Relaxed structures from a DFT study of an O vacancy near the interface of orthorhombic Hf0.5Zr0.5O2(100) on amorphous Al2O3

They can include metastable forms and reference structures, such as a clean host or a free molecule. Learned potentials proposed many of the starting structures, and made any amorphous part.

A periodic cell (Al54Hf25O180Zr25), relaxed in r2SCAN:
284
Lattice="11.3069 0 0 0.0483 11.343 0 0 0 24.4208" pbc="T T T"
O 7.119 3.957 0.027
O 6.196 1.598 0.068
O 1.395 3.398 0.142
O 8.629 6.11 0.147
O 3.624 8.173 0.107
O 7.552 8.675 0.094
O 4.495 10.761 0.082
O 4.702 4.481 0.207
O 10.097 10.076 0.387
O 8.999 2.173 0.503
O 11.137 6.446 0.502
O 1.835 10.982 0.497
Zr 6.427 11.108 0.937
Zr 1.915 1.644 1.124
Zr 8.873 4.244 1.143
Zr 4.151 6.378 1.053
Zr 11.11 8.309 1.228
Hf 5.546 3.042 1.449
Hf 1.082 5.058 1.41
Hf 9.881 0.613 1.549
Hf 7.561 7.206 1.498
Hf 3.262 9.729 1.459
O 3.793 1.814 1.777
O 8.172 10.942 1.956
O 10.661 4.035 2.064
O 1.555 8.6 2.061
O 5.942 6.15 2.21
O 9.45 7.915 2.41
O 0.425 1.125 2.486
O 7.316 3.404 2.547
O 2.801 5.63 2.516
O 5.098 10.209 2.46
O 6.07 1.213 2.689
O 3.873 7.992 2.724
O 1.64 3.386 2.769
O 8.379 5.664 2.786
O 10.574 10.269 2.869
O 0.381 6.406 3.084
O 7.098 8.533 3.091
O 2.65 10.932 3.114
O 9.401 1.758 3.214
O 4.878 3.93 3.204
Zr 4.357 0.634 3.721
Zr 8.804 9.65 3.71
Zr 11.158 2.882 3.78
Zr 2.121 7.426 3.788
Zr 6.596 5.122 3.862
Hf 7.565 1.836 4.069
Hf 3.077 4.078 4.107
Hf 9.891 6.362 4.07
Hf 5.334 8.65 4.084
Hf 0.811 10.887 4.102
O 3.177 2.013 4.617
O 0.951 8.852 4.648
O 7.724 11.113 4.618
O 10.015 4.331 4.655
O 5.441 6.609 4.679
O 0.15 1.269 5.127
O 2.414 5.817 5.115
O 9.222 8.087 5.086
O 4.69 10.384 5.112
O 6.943 3.521 5.175
O 5.804 1.294 5.363
O 1.315 3.544 5.403
O 8.101 5.822 5.371
O 3.56 8.123 5.384
O 10.373 10.36 5.446
O 8.847 2.01 5.827
O 4.353 4.284 5.827
O 11.133 6.558 5.809
O 6.637 8.846 5.785
O 2.094 11.074 5.836
Zr 1.948 1.779 6.413
Zr 8.756 4.074 6.413
Zr 4.231 6.357 6.408
Zr 11.008 8.623 6.419
Zr 6.511 10.896 6.393
Hf 9.976 0.6 6.737
Hf 5.496 2.865 6.74
Hf 0.968 5.137 6.725
Hf 7.775 7.414 6.703
Hf 3.259 9.69 6.749
O 6.092 6.245 7.231
O 3.783 1.71 7.301
O 10.59 3.976 7.308
O 1.537 8.582 7.307
O 8.316 10.807 7.317
O 0.453 1.095 7.74
O 2.733 5.652 7.694
O 7.263 3.4 7.751
O 9.524 7.937 7.77
O 5.048 10.193 7.785
O 6.147 1.145 8.033
O 8.468 5.657 7.985
O 3.905 7.948 8.012
O 1.615 3.373 8.056
O 10.641 10.188 8.059
O 7.156 8.494 8.423
O 9.404 1.767 8.486
O 4.901 3.97 8.476
O 0.385 6.287 8.456
O 2.679 10.799 8.517
Zr 6.638 5.156 9.005
Zr 2.131 7.374 9.028
Zr 4.391 0.569 9.06
Zr 11.114 2.851 9.065
Zr 8.81 9.693 9.122
Hf 0.815 10.795 9.312
Hf 7.605 1.852 9.414
Hf 3.109 3.981 9.364
Hf 9.894 6.38 9.361
Hf 5.394 8.569 9.408
O 5.37 6.521 9.81
O 3.188 1.946 9.968
O 10.086 4.369 10.022
O 0.958 8.811 9.956
O 7.714 11.189 9.967
O 2.479 5.715 10.213
O 0.201 1.164 10.318
O 7.036 3.593 10.333
O 9.345 8.093 10.442
O 8.062 5.9 10.544
O 4.756 10.313 10.469
O 5.74 1.354 10.722
O 1.295 3.467 10.727
O 3.533 8.047 10.699
O 10.279 10.427 10.654
O 6.894 8.902 10.931
O 8.893 2.026 11.163
O 4.375 4.192 11.196
O 11.143 6.604 11.197
O 2.152 10.904 11.292
Zr 1.858 1.542 11.569
Zr 4.139 6.229 11.621
Zr 8.596 4.159 11.667
Zr 11.057 8.752 11.685
Zr 6.49 10.844 11.702
Hf 0.751 5.016 11.902
Hf 7.91 7.422 11.983
Hf 9.969 0.613 12.188
Hf 5.287 2.698 12.245
Hf 3.404 9.481 12.177
O 5.921 6.873 12.306
O 10.422 4.109 12.684
O 2.386 5.799 12.691
O 8.401 10.711 12.739
O 3.369 1.982 12.834
O 1.499 8.471 12.88
O 0.34 1.653 12.957
O 7.063 3.335 12.965
O 5.269 9.63 12.977
O 8.315 5.709 13.087
O 11.145 10.407 13.071
O 5.913 0.857 13.239
O 9.716 8.174 13.237
O 3.795 7.622 13.456
Al 2.101 7.025 13.948
Al 5.6 7.863 13.858
O 7.38 8.207 13.869
O 9.361 1.986 13.962
Al 10.909 2.975 13.979
O 1.341 3.842 13.967
O 4.413 3.879 14.099
Al 8.529 9.553 14.133
O 2.872 10.217 14.088
Al 2.901 2.967 14.233
Al 1.109 9.957 14.217
Al 7.845 2.752 14.417
O 0.379 6.345 14.408
Al 7.765 5.885 14.758
O 5.98 6.145 14.782
Al 6.16 0.331 14.892
Al 10.419 7.619 14.879
Al 4.528 5.245 15.174
O 7.507 10.555 15.268
O 8.054 4.217 15.418
Al 0.933 4.96 15.413
O 2.786 5.892 15.365
O 0.604 8.633 15.351
O 6.844 1.829 15.513
O 5.221 8.526 15.514
Al 3.882 9.725 15.468
O 10.776 3.887 15.609
O 9.638 9.361 15.584
O 0.821 11.127 15.631
O 2.51 2.245 15.704
O 9.065 6.702 15.749
O 4.803 11.258 15.865
Al 1.664 1.026 16.502
Al 11.168 9.9 16.547
Al 9.334 4.043 16.649
Al 8.408 10.262 16.813
O 4.483 4.917 16.924
Al 6.155 8.19 16.992
Al 7.327 1.959 17.194
O 9.075 2.354 17.202
O 1.183 5.246 17.212
Al 2.943 5.691 17.419
O 6.674 6.493 17.41
O 7.837 8.676 17.41
O 9.967 10.938 17.483
Al 4.423 11.12 17.587
O 7.42 0.259 17.736
Al 8.594 6.944 17.666
Al 2.576 8.999 17.659
O 2.727 0.424 17.824
O 0.548 1.538 17.773
O 6.489 3.225 17.937
Al 5.98 4.875 17.879
O 3.169 7.36 17.89
O 5.261 9.449 17.913
O 8.988 5.126 17.996
O 0.825 9.287 17.975
Al 10.173 1.264 18.091
O 10.377 7.198 18.247
Al 0.225 5.857 18.583
O 5.154 0.456 18.964
Al 1.665 1.081 19.194
O 3.115 5.284 19.282
Al 0.081 8.343 19.336
Al 6.977 0.097 19.45
O 1.225 6.965 19.525
O 5.884 4.983 19.647
Al 4.981 9.197 19.613
O 3.15 9.295 19.575
O 10.156 2.063 19.721
O 10.853 4.71 19.744
O 7.995 6.849 19.723
O 1.679 2.813 19.787
Al 3.064 7.075 19.795
O 4.961 7.495 19.937
Al 9.049 5.149 19.951
O 0.568 11.246 20.057
O 8.709 0.121 20.181
O 9.876 8.912 20.167
O 4.471 2.865 20.328
O 8.143 3.701 20.312
Al 3.047 3.855 20.261
Al 6.331 6.487 20.343
O 6.353 10.039 20.322
O 6.804 1.641 20.363
Al 0.05 3.161 20.38
Al 6.298 3.407 20.424
O 2.861 0.54 20.458
Al 4.544 1.121 20.472
Al 8.588 1.955 20.649
Al 2.063 10.276 20.733
Al 10.255 10.618 20.674
O 0.888 8.939 20.977
Al 8.923 7.717 21.146
O 9.337 6.003 21.555
O 3.055 7.157 21.785
O 2.502 4.293 21.938
O 5.055 0.314 21.986
O 7.749 8.751 22.016
O 0.185 2.74 22.098
O 6.456 6.272 22.074
Al 6.368 10.291 22.094
O 6.225 3.548 22.25
O 2.863 10.077 22.346
O 8.725 2.071 22.414
O 0.472 6.368 22.434
Al 0.278 8.13 22.406
O 10.332 10.564 22.424
O 5.319 8.893 22.547
Al 2.122 5.896 22.648
Al 3.623 8.533 22.809
Al 1.768 2.962 22.892
O 9.87 7.997 22.899
Al 3.671 0.136 23.095
Al 6.617 7.789 23.114
O 2.724 1.583 23.343
Al 10.067 5.998 23.289
Al 7.253 2.504 23.353
Al 10.176 2.462 23.427
Al 6.061 4.992 23.395
Al 8.869 9.595 23.413
O 7.455 10.876 23.395
O 10.048 4.221 23.768
O 0.841 8.939 23.826
Al 0.265 10.68 23.829
O 11.157 1.098 24.234
O 5.921 6.691 24.321
O 2.422 5.836 24.37

A periodic cell (Al54Hf25O180Zr25, charge +2), relaxed in HSE06:
284
Lattice="11.3069 0 0 0.0483 11.343 0 0 0 24.4208" pbc="T T T"
O 6.184 1.61 0.095
O 7.097 3.975 0.084
O 3.597 8.193 0.107
O 7.514 8.681 0.085
O 4.474 10.778 0.065
O 1.376 3.4 0.187
O 4.687 4.507 0.222
O 8.611 6.105 0.18
O 10.063 10.058 0.413
O 8.915 2.175 0.452
O 11.117 6.459 0.509
O 1.805 11.001 0.496
Zr 6.387 11.132 0.95
Zr 1.895 1.639 1.143
Zr 4.136 6.397 1.055
Zr 8.85 4.26 1.171
Zr 11.092 8.304 1.244
Hf 1.065 5.076 1.435
Hf 5.527 3.059 1.463
Hf 7.537 7.222 1.501
Hf 3.234 9.745 1.459
Hf 9.847 0.616 1.558
O 3.764 1.835 1.789
O 8.135 10.969 1.952
O 10.638 4.052 2.079
O 1.529 8.633 2.076
O 5.917 6.19 2.235
O 9.437 7.935 2.422
O 0.404 1.153 2.488
O 2.789 5.66 2.53
O 5.069 10.239 2.45
O 7.298 3.426 2.57
O 6.041 1.237 2.708
O 3.85 8.019 2.73
O 1.615 3.417 2.8
O 8.355 5.685 2.801
O 10.532 10.319 2.885
O 0.371 6.445 3.081
O 7.087 8.567 3.087
O 2.636 10.976 3.104
O 9.385 1.798 3.195
O 4.873 3.964 3.217
Zr 4.339 0.647 3.723
Zr 8.779 9.661 3.708
Zr 11.141 2.899 3.783
Zr 2.113 7.442 3.786
Zr 6.583 5.138 3.864
Hf 7.553 1.858 4.076
Hf 3.07 4.099 4.119
Hf 9.879 6.382 4.078
Hf 5.324 8.661 4.084
Hf 0.798 10.907 4.101
O 3.196 2.04 4.637
O 7.738 11.136 4.628
O 10.028 4.357 4.674
O 5.462 6.635 4.711
O 0.962 8.877 4.656
O 0.159 1.295 5.128
O 2.419 5.842 5.128
O 9.224 8.116 5.088
O 4.701 10.403 5.108
O 6.947 3.549 5.187
O 5.817 1.309 5.381
O 1.323 3.558 5.42
O 8.107 5.84 5.385
O 3.566 8.136 5.383
O 10.395 10.381 5.454
O 8.864 2.049 5.82
O 4.361 4.318 5.847
O 11.143 6.59 5.806
O 6.646 8.877 5.789
O 2.109 11.109 5.828
Zr 1.967 1.797 6.402
Zr 8.762 4.093 6.409
Zr 4.237 6.375 6.406
Zr 11.023 8.642 6.397
Zr 6.523 10.911 6.383
Hf 9.993 0.631 6.72
Hf 5.508 2.887 6.742
Hf 0.972 5.158 6.723
Hf 7.767 7.434 6.704
Hf 3.27 9.714 6.736
O 3.792 1.748 7.321
O 10.589 4.013 7.329
O 6.086 6.291 7.271
O 1.545 8.611 7.313
O 8.329 10.849 7.315
O 0.469 1.13 7.742
O 2.743 5.68 7.715
O 7.277 3.423 7.755
O 9.535 7.968 7.76
O 5.061 10.219 7.78
O 6.161 1.166 8.043
O 8.46 5.684 7.995
O 3.907 7.969 8.006
O 10.667 10.216 8.04
O 1.629 3.399 8.06
O 0.399 6.326 8.448
O 7.19 8.54 8.449
O 9.429 1.793 8.489
O 4.934 3.99 8.508
O 2.709 10.837 8.499
Zr 4.411 0.59 9.036
Zr 11.137 2.866 9.05
Zr 6.651 5.162 9.016
Zr 2.131 7.401 8.99
Zr 8.875 9.727 9.061
Hf 9.889 6.422 9.333
Hf 0.845 10.844 9.297
Hf 7.627 1.867 9.408
Hf 3.126 3.991 9.359
Hf 5.411 8.562 9.386
O 5.395 6.531 9.849
O 3.255 1.974 9.98
O 0.994 8.849 9.954
O 7.753 11.181 9.977
O 10.183 4.412 10.055
O 2.469 5.73 10.249
O 0.234 1.206 10.33
O 7.126 3.612 10.332
O 9.31 8.142 10.418
O 4.765 10.326 10.484
O 8.124 5.883 10.559
O 10.335 10.454 10.63
O 5.779 1.361 10.731
O 1.365 3.468 10.707
O 3.537 8.043 10.665
O 6.79 8.878 11.014
O 11.157 6.691 11.13
O 8.955 2.046 11.171
O 2.14 10.95 11.209
O 4.381 4.221 11.278
Zr 1.916 1.598 11.56
Zr 4.103 6.255 11.647
Zr 11.069 8.781 11.638
Zr 8.697 4.146 11.662
Hf 0.823 5.122 11.744
Zr 6.561 10.857 11.658
Hf 7.885 7.398 11.951
Hf 3.374 9.544 12.026
Hf 10.059 0.63 12.174
Hf 5.314 2.704 12.274
O 5.934 6.76 12.345
O 10.609 4.186 12.702
O 8.468 10.669 12.708
O 2.317 5.865 12.788
O 3.431 1.917 12.861
O 1.514 8.522 12.855
O 0.423 1.655 12.953
O 7.111 3.369 12.954
O 8.369 5.682 13.113
O 9.687 8.06 13.132
O 5.219 9.774 13.098
O 11.145 10.349 13.107
O 6.139 0.872 13.206
O 3.85 7.672 13.409
O 7.38 8.223 13.849
O 9.47 2.032 13.9
Al 5.647 7.667 13.898
O 2.914 10.448 13.899
Al 11.034 3.009 13.995
Al 8.71 9.463 14.048
Al 2.176 7.155 14.127
Al 1.245 9.877 14.168
Al 7.936 2.73 14.349
O 1.489 3.647 14.306
O 4.468 3.682 14.266
Al 3.002 2.688 14.427
O 0.402 6.452 14.623
Al 7.698 5.707 14.74
Al 10.18 7.304 14.741
Al 4.38 9.894 14.694
Al 6.516 0.287 14.795
O 5.939 6.043 14.816
Al 4.495 5.108 15.25
O 7.857 10.509 15.254
O 8.063 4.115 15.436
O 2.83 5.843 15.406
O 1.892 8.545 15.387
O 10.065 8.992 15.405
O 7.062 1.757 15.486
Al 1.007 4.963 15.478
O 5.197 8.489 15.483
O 10.775 3.949 15.628
O 0.74 10.916 15.59
O 8.917 6.569 15.74
O 5.15 11.138 15.704
O 2.793 1.735 15.827
Al 1.835 0.537 16.511
Al 11.021 9.896 16.576
Al 9.349 4.02 16.663
Al 8.263 10.273 16.947
O 4.466 4.891 17.01
Al 6.131 8.09 16.963
Al 2.299 8.828 17.103
O 2.974 10.533 17.106
Al 7.405 1.968 17.171
O 9.17 2.307 17.262
O 1.227 5.223 17.27
O 7.847 8.617 17.314
O 6.657 6.442 17.428
Al 4.687 10.915 17.401
O 9.859 10.909 17.417
Al 2.965 5.742 17.484
O 7.3 0.25 17.719
Al 8.557 6.869 17.67
O 0.746 1.117 17.833
O 6.517 3.208 17.844
O 3.141 7.471 17.797
Al 5.981 4.827 17.921
O 0.704 9.195 17.859
O 5.327 9.345 17.919
O 8.956 5.08 18.003
Al 10.252 1.19 18.111
O 10.325 7.159 18.236
Al 0.221 5.872 18.574
O 5.038 0.455 18.837
O 3.128 5.383 19.325
Al 11.322 8.319 19.328
Al 6.912 0.136 19.45
Al 1.309 1.185 19.526
O 1.214 7.002 19.469
Al 4.976 9.142 19.635
O 10.352 2.063 19.71
O 5.916 4.9 19.686
O 7.973 6.804 19.727
O 1.627 2.911 19.846
O 10.814 4.791 19.762
Al 3.038 7.226 19.817
O 4.994 7.432 19.884
O 3.214 9.159 19.865
O 8.751 0.177 20.029
Al 9.009 5.157 19.957
O 9.794 8.884 20.145
O 2.749 0.476 20.206
O 0.447 11.178 20.212
O 6.802 1.632 20.348
O 4.426 2.846 20.347
O 8.185 3.651 20.287
Al 3.058 3.932 20.285
O 6.32 10.085 20.308
Al 4.411 1.093 20.359
Al 6.313 6.431 20.365
Al 0.025 3.324 20.482
Al 6.298 3.362 20.525
Al 8.63 1.947 20.621
Al 2.029 10.195 20.734
Al 10.148 10.548 20.732
O 0.801 8.896 20.972
Al 8.878 7.684 21.183
O 9.281 5.97 21.583
O 3.006 7.191 21.819
O 4.915 0.31 21.893
O 2.502 4.332 21.964
O 7.694 8.736 22.005
O 0.188 2.795 22.144
O 6.409 6.258 22.097
Al 6.265 10.324 22.092
O 6.283 3.522 22.309
O 8.757 2.047 22.382
O 0.438 6.343 22.446
Al 0.233 8.098 22.423
O 2.75 10.141 22.384
O 5.254 8.905 22.514
O 10.2 10.538 22.464
Al 2.104 5.93 22.679
Al 3.553 8.585 22.809
Al 1.772 3.021 22.941
O 9.821 7.973 22.888
Al 3.616 0.163 23.112
Al 6.555 7.804 23.108
O 2.692 1.614 23.334
Al 10.029 5.99 23.314
Al 10.165 2.469 23.44
Al 6.057 4.987 23.43
Al 8.8 9.587 23.427
O 7.368 10.879 23.38
Al 7.346 2.491 23.452
O 10.008 4.218 23.796
O 0.788 8.937 23.827
Al 0.208 10.668 23.842
O 11.106 1.09 24.24
O 5.904 6.708 24.341
O 2.404 5.846 24.397

A periodic cell (Al54Hf25O180Zr25, charge +2), relaxed in HSE06:
284
Lattice="11.3069 0 0 0.0483 11.343 0 0 0 24.4208" pbc="T T T"
O 6.184 1.603 0.099
O 7.089 3.97 0.085
O 3.583 8.191 0.101
O 7.487 8.689 0.081
O 4.465 10.768 0.057
O 1.373 3.397 0.201
O 4.678 4.503 0.22
O 8.6 6.109 0.182
O 8.906 2.175 0.445
O 10.044 10.059 0.396
O 11.108 6.462 0.512
O 1.798 10.997 0.483
Zr 6.378 11.124 0.944
Zr 1.891 1.631 1.144
Zr 4.127 6.397 1.05
Zr 8.838 4.266 1.172
Zr 11.079 8.31 1.234
Hf 1.055 5.079 1.438
Hf 9.837 0.619 1.549
Hf 5.523 3.057 1.463
Hf 7.522 7.23 1.496
Hf 3.226 9.744 1.458
O 3.759 1.836 1.791
O 8.127 10.969 1.945
O 10.627 4.058 2.077
O 1.518 8.633 2.067
O 5.904 6.201 2.235
O 9.427 7.943 2.417
O 5.059 10.246 2.449
O 0.391 1.161 2.482
O 2.781 5.668 2.533
O 7.289 3.434 2.574
O 6.035 1.242 2.71
O 3.84 8.029 2.731
O 1.603 3.429 2.81
O 8.343 5.696 2.802
O 10.528 10.322 2.871
O 0.363 6.448 3.086
O 7.078 8.575 3.088
O 2.624 10.99 3.093
O 9.374 1.8 3.189
O 4.864 3.971 3.215
Zr 4.329 0.662 3.72
Zr 8.773 9.674 3.702
Zr 11.126 2.912 3.78
Zr 2.102 7.451 3.784
Zr 6.57 5.152 3.863
Hf 7.543 1.872 4.076
Hf 3.061 4.114 4.12
Hf 9.868 6.396 4.075
Hf 5.315 8.675 4.085
Hf 0.787 10.921 4.094
O 3.186 2.054 4.634
O 0.957 8.892 4.65
O 7.728 11.148 4.623
O 10.012 4.37 4.667
O 5.452 6.649 4.711
O 0.151 1.311 5.125
O 2.411 5.861 5.138
O 9.216 8.132 5.087
O 4.692 10.421 5.108
O 6.937 3.567 5.192
O 5.81 1.329 5.38
O 1.315 3.576 5.427
O 8.097 5.859 5.387
O 3.559 8.153 5.385
O 10.385 10.398 5.438
O 8.855 2.069 5.815
O 4.354 4.341 5.844
O 11.133 6.605 5.806
O 6.634 8.893 5.795
O 2.099 11.127 5.822
Zr 1.953 1.815 6.4
Zr 8.754 4.116 6.405
Zr 4.232 6.398 6.409
Zr 11.017 8.661 6.389
Zr 6.52 10.93 6.38
Hf 9.988 0.65 6.711
Hf 5.5 2.915 6.74
Hf 0.968 5.181 6.728
Hf 7.768 7.454 6.709
Hf 3.264 9.735 6.734
O 3.782 1.776 7.307
O 10.58 4.042 7.315
O 6.078 6.316 7.273
O 1.54 8.627 7.309
O 8.331 10.862 7.303
O 0.461 1.154 7.743
O 2.742 5.701 7.735
O 7.269 3.456 7.767
O 9.537 7.99 7.76
O 5.058 10.248 7.786
O 6.149 1.197 8.035
O 8.451 5.715 7.996
O 3.901 7.999 8.012
O 10.679 10.234 8.016
O 1.607 3.435 8.074
O 9.418 1.816 8.473
O 4.914 4.026 8.503
O 0.395 6.347 8.458
O 7.197 8.564 8.46
O 2.704 10.864 8.493
Zr 4.393 0.648 9.022
Zr 11.107 2.904 9.045
Zr 6.64 5.192 9.018
Zr 2.124 7.442 9
Zr 8.901 9.743 9.048
Hf 9.893 6.412 9.346
Hf 0.835 10.874 9.299
Hf 7.614 1.907 9.399
Hf 3.101 4.065 9.357
Hf 5.415 8.627 9.372
O 5.394 6.592 9.845
O 7.759 11.206 9.944
O 3.228 2.035 9.958
O 10.086 4.399 10.005
O 0.985 8.864 9.965
O 0.211 1.247 10.334
O 2.459 5.802 10.281
O 7.046 3.633 10.355
O 9.32 8.14 10.421
O 4.808 10.408 10.481
O 8.092 5.899 10.559
O 10.338 10.459 10.591
O 5.759 1.398 10.721
O 3.552 8.153 10.688
O 1.355 3.547 10.752
O 8.897 2.068 11.149
O 6.739 8.907 11.052
O 4.354 4.306 11.248
O 11.182 6.652 11.182
O 2.155 10.997 11.163
Zr 1.903 1.648 11.544
Zr 4.137 6.353 11.61
Zr 11.071 8.778 11.647
Zr 8.675 4.175 11.674
Zr 6.628 10.941 11.658
Hf 0.912 5.157 11.897
Hf 7.879 7.426 11.942
Hf 3.519 9.734 12.005
Hf 10.041 0.663 12.146
Hf 5.33 2.813 12.2
O 5.935 6.709 12.391
O 10.581 4.204 12.676
O 8.501 10.65 12.662
O 3.454 1.95 12.802
O 2.455 6.025 12.832
O 0.417 1.681 12.962
O 7.061 3.541 12.971
O 1.426 8.518 13.014
O 11.145 10.417 13.034
O 8.427 5.723 13.109
O 9.669 8.077 13.103
O 6.463 1.105 13.181
O 5.306 10.187 13.227
O 3.964 7.988 13.441
O 9.393 1.986 13.818
O 7.358 8.245 13.795
O 2.885 10.559 13.781
Al 10.955 3.012 13.963
Al 5.737 7.545 13.996
Al 8.665 9.469 14.035
O 1.466 3.788 14.134
Al 1.239 10.017 14.061
Al 7.714 2.444 14.217
Al 2.256 7.26 14.186
O 4.426 3.663 14.261
Al 2.935 2.712 14.357
Al 6.237 0.098 14.661
Al 7.72 5.471 14.699
O 0.43 6.531 14.689
Al 10.118 7.266 14.698
O 5.982 5.912 14.822
Al 4.114 9.582 14.755
O 7.73 10.46 15.204
Al 4.495 5.056 15.275
O 8.055 3.879 15.385
O 2.87 5.885 15.415
O 2.433 8.691 15.437
O 10.012 8.954 15.373
O 6.844 1.585 15.485
Al 0.989 4.977 15.459
O 5.276 8.359 15.526
O 10.782 3.892 15.605
O 0.738 10.819 15.59
O 2.552 1.793 15.743
O 8.879 6.462 15.69
O 4.925 10.973 15.694
Al 1.733 0.555 16.547
Al 9.324 3.864 16.643
Al 10.961 9.841 16.561
Al 8.174 10.219 16.886
O 4.443 4.84 17.029
Al 6.116 8.031 17.033
Al 7.322 1.893 17.104
O 1.23 5.208 17.245
Al 2.368 8.895 17.223
O 9.097 2.186 17.3
O 7.826 8.551 17.301
O 2.878 10.649 17.307
O 9.778 10.813 17.376
Al 4.638 10.904 17.42
Al 2.963 5.738 17.491
O 6.641 6.371 17.461
Al 8.545 6.783 17.601
O 7.213 0.173 17.693
O 0.605 1.073 17.849
O 0.679 9.114 17.802
O 6.485 3.134 17.864
Al 5.962 4.758 17.939
O 3.134 7.458 17.859
O 5.27 9.316 17.937
O 8.961 5 17.953
O 10.293 7.115 18.205
Al 10.086 1.039 18.256
Al 0.201 5.843 18.541
O 5.011 0.443 18.868
O 3.117 5.368 19.333
Al 11.286 8.276 19.302
Al 6.855 0.14 19.415
Al 1.216 1.196 19.52
O 1.182 6.971 19.462
O 5.883 4.853 19.701
O 7.961 6.748 19.732
Al 4.969 9.126 19.664
O 8.854 0.224 19.842
O 10.385 2.086 19.767
O 1.625 2.916 19.835
O 10.801 4.796 19.759
Al 3.017 7.205 19.818
Al 8.999 5.139 19.942
O 4.99 7.415 19.901
O 3.197 9.152 19.869
O 9.762 8.851 20.128
O 2.668 0.488 20.221
O 0.407 11.135 20.181
O 8.168 3.643 20.282
Al 3.062 3.916 20.286
O 6.334 10.079 20.308
Al 4.328 1.069 20.364
O 6.848 1.587 20.385
O 4.419 2.814 20.36
Al 6.299 6.388 20.361
Al 6.294 3.316 20.532
Al 0.044 3.357 20.502
Al 8.658 1.962 20.613
Al 1.993 10.187 20.721
Al 10.133 10.507 20.704
O 0.771 8.875 20.953
Al 8.856 7.648 21.176
O 9.275 5.944 21.588
O 2.984 7.187 21.816
O 4.869 0.291 21.882
O 2.511 4.326 21.968
O 7.681 8.707 22.002
O 6.387 6.239 22.098
Al 6.23 10.334 22.086
O 0.201 2.817 22.163
O 6.282 3.498 22.315
O 8.769 2.036 22.377
O 0.43 6.326 22.449
Al 0.219 8.08 22.411
O 2.716 10.132 22.377
O 10.155 10.534 22.436
O 5.231 8.9 22.494
Al 2.097 5.921 22.679
Al 3.53 8.582 22.803
O 9.81 7.96 22.882
Al 1.781 3.027 22.956
Al 3.581 0.147 23.117
Al 6.531 7.795 23.095
O 2.688 1.614 23.348
Al 10.017 5.985 23.312
Al 10.168 2.473 23.437
Al 6.047 4.971 23.424
Al 8.776 9.575 23.409
O 7.348 10.876 23.359
Al 7.354 2.478 23.455
O 9.998 4.218 23.803
O 0.767 8.938 23.809
Al 0.184 10.665 23.822
O 11.095 1.083 24.228
O 5.893 6.707 24.34
O 2.395 5.841 24.397
